DFT results

PBE predicts that orthorhombic lithium bismuth titanium oxide (LiBiTi₂O₆) (Pmm2, No. 25) has a Debye characteristic temperature from elastic data of 322.9 K.